Simulation summary

According to MACE-MPA-0 (machine-learned potential), orthorhombic NiPtSi2 (Pmn2_1, no. 31) (+1.5% uniaxial deformation along [010]) has a cell volume per atom of 13.8 Å3/atom.
According to PW91, orthorhombic GeScInTe4 (F222, no. 22) has a theoretical band-gap energy of 0.00 eV.